Calculated properties

Calculations on yttrium and tantalum co-doped Hf0.5Zr0.5O2, monoclinic P21/c polymorph, 6.25% and 6.25% of cation sites respectively (clamped to the polar phase's (001) plane at -2% biaxial strain, in its own lowest orientation, one quasi-random Hf14Zr14Y2Ta2O64 cell) with r²SCAN (remark: not checked against measurements) yield a shortest pseudocubic lattice parameter of 4.960 Å, an intermediate pseudo-cubic cell parameter of 5.167 Å and a longest edge of the pseudocubic cell of 5.391 Å. With HSE06, we obtain for P21/c-phase ZrO2 with 12.5% of the cation sites taken by Ta and 6.25% of the anion sites taken by N (stress-free, one quasi-random Zr28Ta4O60N4 cell) (remark: not checked against measurements) a shortest pseudocubic lattice parameter of 5.128 Å, an intermediate pseudo-cubic cell parameter of 5.171 Å and a longest edge of the pseudocubic cell of 5.311 Å. With r2SCAN+rVV10, we obtain for P21/c-phase ZrO2 with 6.25% of the cation sites taken by Ga and 3.12% of the anion sites taken by F (stress-free, one quasi-random Zr30Ga2O62F2 cell) (remark: not checked against measurements) a shortest pseudocubic lattice parameter of 5.136 Å, an intermediate pseudo-cubic cell parameter of 5.180 Å and a longest edge of the pseudocubic cell of 5.335 Å. With PBEsol, we obtain for polar orthorhombic (Pca21) ZrO2 with Gd on 6.25% of the cation sites and compensating vacancies on 1.56% of the O sites (clamped to the polar phase's (001) plane at +1% biaxial strain, in its own lowest orientation, one quasi-random Zr30Gd2O63 cell) (remark: not checked against measurements) a shortest pseudocubic lattice parameter of 5.051 Å, an intermediate pseudo-cubic cell parameter of 5.128 Å and a longest edge of the pseudocubic cell of 5.315 Å.